Computed values

compound  space group  system  functional  lowest optical phonon at the zone centre (negative if imaginary) [cm⁻¹]
orthorhombic Sn3Si2Ge  Imm2  -1% isotropic strain within the (001) plane  PBEsol  55.88